- hexagonal gallium nitride, Ga-site Au (Au(Ga)), charge +1, spin 3/2, about C3v symmetry, nucleus: Ga with 4 N at 1.93 to 1.95 Å, 3.24 Å from the atom with the most spin, mean of 6 alike: DFT-HSE06 quadrupole coupling eQVzz/h of ⁶⁹Ga 10.3 MHz, field-gradient asymmetry η 0.45, net spin on the atom (in its Voronoi cell) 0.002 electrons, net s spin on the atom (in its PAW sphere) -0.003 electrons, net p spin on the atom (in its PAW sphere) -0.004 electrons, net d spin on the atom (in its PAW sphere) 0.008 electrons
- monoclinic gallium oxide, Ga-site Ti (Ti(Ga)), charge 0, spin 1/2, on the Ga site with 6 O at a mean 2.00 Å, about Cs symmetry, nucleus: Ga with 4 O at 1.83 to 1.87 Å, 3.32 Å from the atom with the most spin: DFT-HSE06 quadrupole coupling eQVzz/h of ⁶⁹Ga 15.8 MHz, field-gradient asymmetry η 0.49, net spin on the atom (in its Voronoi cell) 0.000 electrons